DFT results

compound, space group, functional, density of states within about 0.2 eV of the Fermi level [states/eV per atom]
InZr₂Te₄, #10, optB88-vdW, 0.459